- SbGaNAs (Pmm2): SCAN (remark: doubtful) density of electronic states g(E) within roughly 0.4 eV on either side of the Fermi level 0.288 states/eV per atom
- K4Ta3NbO12 (Im-3m): r²SCAN (remark: doubtful) directional harmonic mean hole mass ⟨1/m<sub>h</sub>*⟩⁻¹ 1.471 m_0
- Au2AlGaSe4 (I-4): HLE17 E<sub>onset</sub> (α = 10 μm⁻¹) 2.082 eV, power reflection coefficient at 589 nm 28.32 %, refractive index n (λ = 589 nm) 3.191, k at 589 nm 0.493, refractive index n (λ = 193 nm) 2.156, k at 193 nm 1.446
- HHgOF (Pmn21), on the lattice of HCdOF: QSGW theoretical band-gap energy 3.17 eV
- Ta-Rh compound Ta<sub>5</sub>Rh (Cmmm): HSE theoretical band-gap energy 0.00 eV
- titanium antimonide (TiSb) (P2<sub>1</sub>3), lattice parameters set to ZrSb values: PET-OMat-S (machine-learned potential) VRH shear modulus G 27.58 GPa, Young's modulus E in the Hill approximation 69.84 GPa, single-crystal elastic constant C11 96.59 GPa, single-crystal elastic constant C12 26.33 GPa, single-crystal elastic constant C44 23.44 GPa, Poisson's ratio (Voigt–Reuss–Hill average) 0.266
- lead chromium fluoride (PbCrF<sub>6</sub>) (Fm-3m): r²SCAN formation energy from the elements -2.65 eV atom⁻¹
- bismuth ruthenium iron oxide (Bi<sub>2</sub>RuFeO<sub>6</sub>) (P4/mmm), pressurized to 20 GPa: r²SCAN+rVV10 (remark: doubtful: the run may have ended in a false, metastable or unconverged electronic or spin state) density of electronic states g(E) within roughly 0.2 eV on either side of the Fermi level 0.817 states/eV per atom, degree of spin polarisation around E<sub>F</sub> -25.77 %, highest spin magnetic moment among all atomic sites 1.181 Bohr magnetons
- PdPt6 (C2/m): PET-OMat-S (machine-learned potential) formation energy from the elements -0.02 eV atom⁻¹
- C<sub>6</sub>H<sub>12</sub>N<sub>2</sub>PdS<sub>4</sub> (P-1), biaxial ε<sub>∥</sub> = -2%, (100) plane: HSE06+D3 longest Pd bond length in the first coordination shell 2.328 Å, strain perpendicular to the (100) plane 3.053 %
- Nb-Ir-Pd compound Nb<sub>5</sub>Ir<sub>4</sub>Pd (P4/mmm): r²SCAN average volume per atom 15.9 Å^3/atom
- Sc-Pt-Sn compound Sc<sub>5</sub>Pt<sub>4</sub>Sn (P4/mmm): PET-OMat-S (machine-learned potential) (remark: without LO-TO splitting) highest-frequency Γ mode without LO–TO splitting 267 cm⁻¹
- Zn-In compound ZnIn<sub>5</sub> (Cmmm): r²SCAN ρ 7.262 g/cm^3, mean nearest-neighbour (NN) spacing 3.099 Å, cell length a 4.881 Å, lattice parameter b 13.54 Å, c-axis length 4.425 Å, mean bond length between the In site and its 12 nearest neighbours 3.270 Å
- Li<sub>2</sub>BaSiO<sub>4</sub> (I-42m), biaxial ε<sub>∥</sub> = +2%, (100) plane: evGW@r²SCAN theoretical minimum direct band gap 7.786 eV, median energy of optical excitations 14.20 eV
- TaGeNi12Ga2 (I4/mmm), -1.5% biaxial strain in the (001) plane: r²SCAN density of electronic states g(E) within roughly 0.4 eV on either side of the Fermi level 0.728 states/eV per atom, E(ε) − E(0) 3.665 meV/atom, average in-plane stress (tensile positive) -3.554 GPa
- ordered In<sub>0.8</sub>Ga<sub>0.2</sub>Sb (I-4): r²SCAN formation energy from the elements -0.24 eV atom⁻¹
- LuGeSi (Cmcm): LDA+U density of electronic states g(E) within roughly 0.2 eV on either side of the Fermi level 0.362 states/eV per atom
- uranium germanide (UGe<sub>3</sub>) (Pm-3m): TM density of electronic states g(E) within roughly 0.4 eV on either side of the Fermi level 1.009 states/eV per atom
- C2H6N4S2 (P21/c): rVV10 electron band mass 3.08 m_0
- gold gallium antimonide (Au<sub>4</sub>Ga<sub>3</sub>Sb<sub>3</sub>) (P3m1): GGA-PBEsol (remark: without LO-TO splitting) highest-frequency Γ mode without LO–TO splitting 167 cm⁻¹
- C<sub>2</sub>H<sub>6</sub>Hg (P2<sub>1</sub>/c), pressurized to 1.5 GPa: r²SCAN+rVV10 directional harmonic mean hole mass ⟨1/m<sub>h</sub>*⟩⁻¹ 1.585 m_0
- CB<sub>4</sub>Cl<sub>6</sub>O (R3m), pressurized to 0.5 GPa: rev-vdW-DF2 electron band mass 3.03 m_0
- barium strontium palladium telluride (Ba<sub>3</sub>SrPd<sub>4</sub>Te<sub>4</sub>) (C2), biaxial ε<sub>∥</sub> = +1.5%, (010) plane: r²SCAN cell length a 6.631 Å, lattice parameter b 16.14 Å, c-axis length 6.632 Å, ρ 6.719 g/cm^3, mean nearest-neighbour (NN) spacing 2.978 Å, shortest Te–X distance (X in the first shell) 2.688 Å
- YTaN<sub>2</sub>O (Fmmm), lattice parameters set to LaTaN<sub>2</sub>O values: mBEEF directional harmonic mean hole mass ⟨1/m<sub>h</sub>*⟩⁻¹ 0.404 m_0
- Ru-Rh-Al compound Ru<sub>2</sub>RhAl (P4/mmm): r²SCAN density of electronic states g(E) within roughly 0.2 eV on either side of the Fermi level 1.169 states/eV per atom, mean Fermi velocity ⟨v<sub>F</sub>⟩ 3.154 10⁵ m/s, VRH shear modulus G 96.18 GPa, Young's modulus E in the Hill approximation 256.5 GPa, single-crystal elastic constant C11 444.7 GPa, single-crystal elastic constant C12 114.6 GPa
- copper gallium manganese selenide (CuGa<sub>4</sub>MnSe<sub>8</sub>) (R3m), biaxial ε<sub>∥</sub> = +1.5%, (0001) plane: GGA-PBEsol strain perpendicular to the (0001) plane -1.003 %
- bcc Fe (Im-3m), -0.8% uniaxial strain along [111]: GGA-PBEsol density of electronic states g(E) within roughly 0.2 eV on either side of the Fermi level 0.951 states/eV per atom, mean Fermi velocity ⟨v<sub>F</sub>⟩ 4.184 10⁵ m/s, degree of spin polarisation around E<sub>F</sub> 43.51 %, highest spin magnetic moment among all atomic sites 2.066 Bohr magnetons, E<sub>MAE</sub> (easy axis > 0) -0.003 meV/atom, magnetocrystalline anisotropy constant K (K > 0 for an easy axis) -0.047 MJ/m³; vs experiment: unstrained Fe (Im-3m): ordered moment 2.2 μB (for Fe, polarized neutron diffraction); unstrained Fe (α, Im-3m): magnetic anisotropy constant 0.047 MJ/m³ (298 K)
- barium platinum phosphide (BaPt<sub>2</sub>P) (I4<sub>1</sub>/amd), biaxial ε<sub>∥</sub> = +3%, (110) plane: HSE density of electronic states g(E) within roughly 0.2 eV on either side of the Fermi level 0.209 states/eV per atom, E(ε) − E(0) 15.44 meV/atom, average in-plane stress (tensile positive) 3.212 GPa
- GaBiSe<sub>2</sub>Te (P3m1): rev-vdW-DF2 (remark: without LO-TO splitting) highest-frequency Γ mode without LO–TO splitting 193 cm⁻¹
- rhombohedral S (R-3): MGGAC (remark: doubtful) directional harmonic mean hole mass ⟨1/m<sub>h</sub>*⟩⁻¹ 3.074 m_0
- C<sub>3</sub>O<sub>2</sub> (Cmce): HSE06+D3(BJ) (remark: doubtful: it includes the strain energy of another functional's geometry) formation energy from the elements -0.19 eV atom⁻¹
- gold silicide (AuSi<sub>2</sub>) (Pbca), strained +1.5% in shear between [100] and [001]: r²SCAN E(ε) − E(0) 0.693 meV/atom, τ 0.845 GPa